crystal; symmetry; case; functional; remark; result
reaction Ru(Me-amd)2(CO)2* + H* → Ru(Me-amd)(CO)2* + HMe-amd* on Ru/Si-terminated CsCl-type RuSi(110); -; HMe-amd: N,N'-dimethylacetamidine, Me-amd: N,N'-dimethylacetamidinate; rev-vdW-DF2; "the saddle is only one stage's, and another may be higher; the barrier may be far too high, as the path may not begin at the reactant's lowest pose; DFT didn't follow the whole path"; zero-point correction to the forward barrier -0.11 eV
ZnO; P63mc; interstitial Cu at the threading screw (c-type) dislocation, Burgers vector [0001], line along [0001], lowest core structure found, one defect per 10.4 Å of line; HSE06 on r²SCAN geometries; not checked against measurements; "most stable charge state (at the core, Fermi level at mid-gap) 1 e; most stable charge state (in the bulk, Fermi level at mid-gap) 1 e; transition level above the bulk valence band (+2/+1, at the core) 1.18 eV"
Ta diffusion along the Σ7 (21-30)[0001] symmetric tilt grain boundary in hcp Ru; -; -; RPBE; the same calculation in r2SCAN missed its lab check; migration barrier of the pair of substitutional Ta and a vacancy on Ru sites (along [4-510]) 2.56 eV
thermal ALD recipe for IrSi (pulse order: Ir(CH2CHCH2)(CO)3, Si3H8) on IrSi(011) with Si surface termination (b < a < c cell); -; doses: 10 Pa for 2 s then 100 Pa for 10 s, with 5 s purges; a mean-field microkinetic model on rev-vdW-DF2 (worse than guessing on published processes); "this model missed its lab check; growth from the precursor alone may be false; the model has no sink for the precursor's carbon, so any that stays limits growth; self-limited growth, off the film's composition, with solid SiC favoured"; "net Ir growth per cycle (200 °C) 0.15 atoms/nm²; net Si growth per cycle (200 °C) 0.26 atoms/nm²"
MoSi2 (molybdenum disilicide); I4/mmm, tetragonal; F bound to the Si vacancy, F coordinated by 1 Mo and 4 Si, vacancy formation energy included, F from HF releasing H2, removed Si referenced to elemental Si; r²SCAN+rVV10 on rescaled r²SCAN geometries; "not checked against measurements; vacancy energies converge slowly with the cell's size in this crystal"; "solution energy (without zero-point energy) 3.36 eV; solution energy (with zero-point energy from r2SCAN) 3.29 eV"
six-coordinate site of α-AlF3(01-12); -; "ligand transfer F* + AlCl(CH3)2 → Cl* + AlF(CH3)2, which hands Cl to a top Al atom (originally bonded to 6 F; already with 2 Cl in place of as many F), simulation cell with a 1.92 nm² cross-section parallel to the surface"; rev-vdW-DF2//r²SCAN+rVV10; not checked against measurements; adsorption energy before reaction (negative if bound) -1.96 eV
the reaction SiH3Cl* → SiH3* + Cl* on Si-terminated CoSi2(111) precovered with 3.4 (EtCp) per nm²; -; 1.49 nm² cell; harmonic transition-state theory on RPBE//rev-vdW-DF2; "the layer rearranges into a lower form than its reference; the surface itself rearranges; the layer has a lower arrangement that the search missed; no saddle, and the path may rise further"; log10 of the backward rate constant in s⁻¹ (300 °C, per site at unit coverages) -12.9
reaction Ir(EtCp)(cod)* + O* → Ir(cyclo[CCH2CH2CHCHCH2CH2CH])(EtCp)* + OH* on Ir(211); -; cod: 1,5-cyclooctadiene; optB88-vdW//rev-vdW-DF2; "the same calculation in rev-vdW-DF2 missed its lab check; an adsorbate's ring lies on the surface, and has nearly left its metal; the barrier may be far too high, as the path may not begin at the reactant's lowest pose"; activation barrier from the separately adsorbed reactants 1.12 eV
a-InGaZnO (In:Ga:Zn = 1:1:2); -; "nearest metal to an H on metal at an O vacancy holding one H (charge -1; with two electrons trapped on metals)"; HSE06 ΔSCF on r²SCAN geometries; "not checked against measurements; a learned potential made the glass; most sites may ionize in a larger cell; some sites include a lasting rearrangement of the glass; most sites are probably less stable than at charge +1"; scatter (1σ) of the core-level Ga 2p binding-energy shift (over 10 sites where that is Ga) 0.27 eV
elementary step AlClF2* + * → AlClF* + F* on NiAl(100) with Al termination; -; -; r²SCAN+rVV10//rev-vdW-DF2; the same calculation in rev-vdW-DF2 missed its lab check; "activation barrier from the adsorbed reactant 0.58 eV; energy of the transition state relative to the gas-phase reactant -2.50 eV"
bare, unpassivated (001) surface of the monoclinic polymorph of HfO2; -; "surface O atom (bonded to 2 Hf, and to Mo of the adsorbate; 0.5 Å above the adsorbate-free surface's top heavy atom) beside reacted MoF6 (split into F4Mo (on Hf and O) and 2 × F (on Hf)), 0.95 nm⁻² coverage"; r²SCAN ΔSCF on r²SCAN+rVV10 geometries; "its lab check passed, but had no case like this; the surface is metastable, as it has a lower form; other products may be lower"; initial-state part of the O 1s shift (relative to the substrate's own line) 1.96 eV
P21/c monoclinic Hf0.5Zr0.5O2 with cation-site La (3.12%) and anion-site H (1.56%); -; fully relaxed, single Zr16Hf15LaO63H SQS; HSE06 on r²SCAN+rVV10 geometries; not checked against measurements; "highest filled level relative to the polar Pca21 phase's (aligned at the anions) 0.03 eV; lowest empty level relative to the polar Pca21 phase's (aligned at the anions) -0.21 eV"
gas-phase ligand exchange NbH3Cp2 + AlH3 → NbH4Cp + AlH2Cp; -; -; transition-state theory with Eckart tunneling on r²SCAN-D4//ωB97X-D3(BJ); "not checked against measurements; in ωB97M-V at 300 °C it's limited by the products' separation, so only an upper bound"; "log10 of the rate constant in cm³ molecule⁻¹ s⁻¹ (100 °C, high-pressure limit) -35.8; log10 of the rate constant in cm³ molecule⁻¹ s⁻¹ (200 °C, high-pressure limit) -29.4; log10 of the rate constant in cm³ molecule⁻¹ s⁻¹ (300 °C, high-pressure limit) -25.2; log10 of the rate constant in cm³ molecule⁻¹ s⁻¹ (400 °C, high-pressure limit) -22.2"
surface step AlH3(N(CH3)3)* → H* + AlH2(N(CH3)3)* on I-precovered Mo(110) (5.3 I per nm²); -; 1.12 nm² of surface per periodic cell; rev-vdW-DF2; this method missed its lab check on clean surfaces' barriers; "energy of the transition state relative to the gas-phase reactant -2.19 eV; energy of the transition state less that on the clean surface, both relative to the gas 1.26 eV"
free-standing 2H-MoSe2 monolayer with an adsorbed Ge atom; -; -; DFT-HSE06; such values missed their lab check; "transition level above valence band (+2/+1) 0.23 eV; transition level below conduction band (+2/+1) 1.75 eV; transition level relative to the vacuum level (+2/+1) -5.50 eV; transition level above valence band (+1/0) 0.86 eV; transition level below conduction band (+1/0) 1.12 eV; transition level relative to the vacuum level (+1/0) -4.86 eV"
ZnInGaO4 (indium gallium zinc oxide); R3m, rhombohedral; Nb-for-Zn substitution (Nb_Zn), modeled as ordered, q = +3 defects at 1E20/cm³, no phonon scattering by electrons or holes; HSE06 (partly with r²SCAN force constants) + T-matrix and Boltzmann transport; "the same calculation in r2SCAN missed its lab check on dopants that give free carriers; the defect's scattering is probably a little low; the real, disordered material conducts heat much less well"; "mean phonon-defect scattering rate (0.5 THz) 0.067 ns⁻¹; mean phonon-defect scattering rate (1 THz) 1.7 ns⁻¹"
fcc cobalt; -; substitutional Sn (Sn_Co); DFT-PBEsol; -; "local moment on the solute -0.1 μB; change in the total moment from the defect -3.9 μB"
β-Ga2O3; C2/m; Ca on Ga's site, charge +1, spin 1, on the Ga site with 6 O at a mean 2.00 Å, about C1 symmetry, nucleus: Ga with 4 O at 1.81 to 1.88 Å, 3.59 Å from the atom with the most spin; r²SCAN on HSE06 geometries; the sign means little, as η is near 1; quadrupole coupling eQVzz/h of ⁶⁹Ga -30.2 MHz
alpha-alumina; -; Ga–Mg defect pair (Ga_Al–Mg_Al), charge +1, spin 1, about C1 symmetry, nucleus: Ga with 6 O at 1.90 to 2.06 Å, part of the defect, 4.86 Å from the atom with the most spin; DD-PBE0 on HSE06 geometries; -; "quadrupole coupling eQVzz/h of ⁶⁹Ga 9.98 MHz; net spin on the atom (in its Voronoi cell) 0.001 electrons"
gaseous InEt(hmds); -; name: (bis(trimethylsilyl)amido)(ethyl)indium; binary-encounter-Bethe (BEB) theory on G0W0 levels//ωB97X-D3(BJ); not checked against measurements; "electron-impact ionization rate coefficient (Maxwellian electrons, kT = 2 eV) 1.5e-15 m³/s; electron-impact ionization rate coefficient (Maxwellian electrons, kT = 3 eV) 1e-14 m³/s; electron-impact ionization rate coefficient (Maxwellian electrons, kT = 5 eV) 6e-14 m³/s; electron-impact ionization rate coefficient (Maxwellian electrons, kT = 10 eV) 2.9e-13 m³/s"
amorphous In-Ga-O with In:Ga = 1:2; -; "O atom (bonded to 1 In and 2 Ga; 3.15 Å from the defect) at interstitial H (charge -1; as a hydroxyl; nearest metals Ga at 2.4 Å, In at 2.7 Å, Ga at 2.8 Å, Ga at 3.1 Å and Ga at 3.2 Å)"; HSE06 on r²SCAN geometries; "such values missed their lab check; a learned potential made the glass; metals trap two of the electrons, and in HSE06 such forms are almost never as stable as charge +1; includes a lasting rearrangement of the glass"; quadrupole coupling C_Q of ¹⁷O 5.01 MHz
one Sb atom on a perfect, vacancy-free 1T-SnS2 ML sheet (freestanding); -; saddle-point geometry for through-sheet diffusion; r²SCAN+rVV10; -; shortest Sb-S distance 2.71 Å
a-InGaZnO (In:Ga:Zn = 1:2:1); -; "O atom (bonded to 2 Ga and 2 Zn; 3.07 Å from the defect) at an O vacancy holding two H (charge +2; as one H on metal and a hydroxyl; the missing O was bonded to 2 Ga and 1 Zn; nearest metals Ga at 1.6 Å, Zn at 2.7 Å, Ga at 2.8 Å, Ga at 2.8 Å and Ga at 3.1 Å)"; LAK on r²SCAN geometries; "such values missed their lab check; a learned potential made the glass"; quadrupole coupling C_Q of ¹⁷O 3.84 MHz
dissociation of adsorbed SiH2Cl2 into SiHCl2* and H* on Si-terminated WSi2(112) (tetragonal phase) bearing 4.8 CH3 per nm²; -; 1.24 nm² of surface per periodic cell; r²SCAN+rVV10//rev-vdW-DF2; "the same calculation in rev-vdW-DF2 missed its lab check on clean surfaces' barriers; the surface itself rearranges; the layer rearranges into a higher form than its reference, and a lower one may exist; the saddle is mainly another motion than the bond's breaking"; reverse activation barrier from the separately adsorbed products 1.42 eV